Computed values

- Fe3WCo2Ni2 in Cmm2: LDA (remark: doubtful: it includes the strain energy of another functional's geometry) formation energy referenced to the Pmmm phases of W2CoNi and Fe2CoNi -44.93 meV per atom